DFT results

Task: estimate the r²SCAN result for the Mössbauer signal from 193Ir nuclei in orthorhombic Zr3IrCu2 [Cmmm, orthorhombic].
Answer: nuclear quadrupole splitting of Ir 1.86 mm/s, Ir-site Vzz 11.5 ×10²¹ V/m² and (Vxx − Vyy)/Vzz at the Ir site 0.53